At the r²SCAN level, SrPbTi2S6 (P21/m) shows a formation energy of -1.51 eV per atom. According to HSE06+D3, KInBr2 (Cmcm) has a formation energy of -1.30 eV per atom.